6-cation-layer rutile (P42/mnm) GeO₂(110) slab in vacuum, 2×1 cell, bare, doped with 2 Sc for Ge and 1 O vacancy per 36 Å² cell, dopants in the second cation layer
functional: r2SCAN+rVV10
remark: not checked against measurements
mean effective coordination number of Sc: 5.7
mean bond length of Sc: 2.024 Å
mean Bader charge of Sc: 2.12 e
shortest distance from Sc to Sc: 3.41 Å
shortest distance from Sc to O vacancy: 3.33 Å
mean change in the bond vectors far from the dopants: 0.01 Å